Calculated properties

When InGeI<sub>3</sub>(110) surface [Cmcm, No. 63] (4.1 Å thick) is calculated with HSE06 hybrid DFT (remark: doubtful: the cell's symmetry or starting geometry may have kept it from a lower structure), the surface energy is 0.2 J m⁻².
When Hf<sub>2</sub>AlN(11-20) surface [R-3m, No. 166] (6.3 Å thick) is calculated with DFT (PBEsol), the surface energy is 2.1 J m⁻².
When Ta<sub>2</sub>Co<sub>6</sub>B(111) surface [Fm-3m, No. 225] (8.5 Å thick) is calculated with MACE-MPA-0 (machine-learned potential), the surface energy is 2.4 J m⁻².
When La<sub>3</sub>PAs<sub>2</sub>(001) surface [Immm, No. 71] (6.4 Å thick) is calculated with SevenNet-l3i5 (machine-learned potential), the surface energy is 1.1 J m⁻².